Simulation summary

[HSE06 on r2SCAN geometries] amorphous InGaZnO4 of low density (5.53 g/cm³), O atom (bonded to 2 In and 1 Zn; 3.06 Å from the defect) at an O vacancy (charge 0; the missing O was bonded to 3 In and 1 Zn; nearest metals In at 1.7 Å, Zn at 2.0 Å, In at 2.5 Å, In at 2.9 Å and In at 2.9 Å) (remark: such values missed their lab check; a learned potential made the glass): C_Q (e²qQ/h) of ¹⁷O = 5.64 MHz
[r²SCAN] SiO2 (P3121), α-quartz structure, in tension along [2-1-13], other stresses relaxed (remark: the indices depend on the axes' setting, which may be turned 180° about c from the usual one): true tensile stress at 7.2% strain = 6.16 GPa, true tensile stress at 7.5% strain = 6.78 GPa, true tensile stress at 8.8% strain = 9.21 GPa, true tensile stress at 10% strain = 11.7 GPa, true tensile stress at 12.5% strain = 16.8 GPa, true tensile stress at 15% strain = 21.8 GPa